- As2Se3 (space group #12), Mg replacing As, on the 4i site with 6 Se neighbours at a mean 2.68 Å: DD-RSH-CAM + a hydrogenic model with r2SCAN's band mass (remark: this method missed its lab check) transition level above valence band (0/-1) 0.00 eV, transition level below conduction band (0/-1) 0.94 eV